compound & space group & system & functional & result & measured \\
\hline
Fe2N3 & P-3m1 & - & PBEsol & theoretical density 6.345 g/cm3; average nearest-neighbour interatomic distance 1.702 Å; lattice parameter a 2.737 Å; c lattice constant 6.200 Å; ⟨d⟩ from the Fe site to its 6 NNs 2.007 Å & - \\
TiSnO2 & R-3m & - & PBEsol & theoretical density 4.957 g/cm3; average nearest-neighbour interatomic distance 2.238 Å; lattice parameter a 3.005 Å; c lattice constant 25.52 Å; ⟨d⟩ from the O site to its 3 NNs 1.983 Å & - \\
WSeTe & P3m1 & - & PBE+D3(BJ) & theoretical density 9.717 g/cm3; average nearest-neighbour interatomic distance 2.615 Å; lattice parameter a 3.388 Å; c lattice constant 26.85 Å; ⟨d⟩ from the W site to its 6 NNs 2.629 Å & - \\
Sn3Zr3N8 & R-3m & - & PBE & theoretical density 6.448 g/cm3; average nearest-neighbour interatomic distance 2.122 Å; lattice parameter a 6.447 Å; c lattice constant 15.92 Å; ⟨d⟩ from the Sn site to its 6 NNs 2.220 Å & - \\
Li4SbNbO6 & C2 & - & PBE & theoretical density 4.306 g/cm3; average nearest-neighbour interatomic distance 2.064 Å; lattice parameter a 5.473 Å; cell length b 9.659 Å; c lattice constant 5.206 Å; lattice parameter β (conventional cell) 108.5 ° & - \\
Ge7C & Amm2 & - & r2SCAN & theoretical density 5.129 g/cm3; average nearest-neighbour interatomic distance 2.247 Å; lattice parameter a 3.819 Å; cell length b 9.602 Å; c lattice constant 9.191 Å; ⟨d⟩ from the C site to its 4 NNs 2.142 Å & - \\
CoNiIn & P3m1 & - & PBEsol & theoretical density 9.692 g/cm3; average nearest-neighbour interatomic distance 2.532 Å; lattice parameter a 4.204 Å; c lattice constant 5.205 Å; ⟨d⟩ from the In site to its 11 NNs 2.677 Å & - \\
CuAu-ordered In0.5Ga0.5Sb & - & - & r2SCAN & theoretical density 5.560 g/cm3; average nearest-neighbour interatomic distance 2.718 Å; lattice parameter a 4.480 Å; c lattice constant 6.370 Å; ⟨d⟩ from the Sb site to its 4 NNs 2.750 Å & - \\
AlGa2ScO6 & R3 & R3 chemical order, 23% hetero-pairs & PBE & theoretical density 5.017 g/cm3; average nearest-neighbour interatomic distance 1.938 Å; lattice parameter a 5.062 Å; c lattice constant 27.51 Å & - \\
WSeO6 & P4mm & - & PBE & theoretical density 5.276 g/cm3; average nearest-neighbour interatomic distance 1.729 Å; lattice parameter a 5.079 Å; c lattice constant 4.378 Å; ⟨d⟩ from the Se site to its 5 NNs 1.751 Å & - \\
SnDyPBr & R3m & - & rVV10 & theoretical density 5.608 g/cm3; average nearest-neighbour interatomic distance 2.850 Å; lattice parameter a 4.120 Å; c lattice constant 23.70 Å; ⟨d⟩ from the Dy site to its 6 NNs 2.931 Å & - \\
spinel magnesium indium oxide & - & - & PBEsol & theoretical density 5.890 g/cm3; average nearest-neighbour interatomic distance 2.076 Å; lattice parameter a 8.951 Å; ⟨d⟩ from the Mg site to its 4 NNs 2.032 Å & a = 8.81 Å (spinel) \\
CdI2-type hafnium disulfide & - & - & PBE+D3(BJ) & theoretical density 6.243 g/cm3; average nearest-neighbour interatomic distance 2.536 Å; lattice parameter a 3.598 Å; c lattice constant 5.755 Å; ⟨d⟩ from the S site to its 3 NNs 2.536 Å & density = 6 g/cm³ (hexagonal), a = 3.635 Å (CdI2 type) \\
GaCCl & P-3m1 & - & rev-vdW-DF2 & theoretical density 4.192 g/cm3; average nearest-neighbour interatomic distance 2.014 Å; lattice parameter a 3.316 Å; c lattice constant 9.752 Å; ⟨d⟩ from the Cl site to its 3 NNs 2.546 Å & - \\
gold(I) iodide (AuI) & P6_3mc & - & PBEsol & theoretical density 8.324 g/cm3; lattice parameter a 4.518 Å; ⟨d⟩ from the Au site to its 4 NNs 2.759 Å & AuI (tetragonal, P42/ncm): density = 8.25 g/cm³ \\
BAlN2 & P-4m2 & - & PBEsol & theoretical density 3.386 g/cm3; average nearest-neighbour interatomic distance 1.693 Å; lattice parameter a 2.796 Å; c lattice constant 4.128 Å; shortest interatomic distance involving Al 1.843 Å & - \\